Calculated properties

formula & space group & system & functional & DOS within ~0.4 eV of E_F [states/eV per atom] \\
\hline
Heusler LiAg2In & - & Lu-for-Ag substitution (LuAg), 1 in 16 & r2SCAN+D3(BJ) & 0.325 \\
titanium nitride & I4/mmm, #139 & neutral N vacancy (VN), under -4.5% of biaxial strain in the (001) plane, 32-atom cell & LDA & 0.369 \\
LaRu2Al2B & P4/mmm & - & r²SCAN & 0.376 \\
TaNbC2 & P-3m1, #164 & Hf-for-Nb substitution (HfNb), 1 in 8 & PBE & 0.384 \\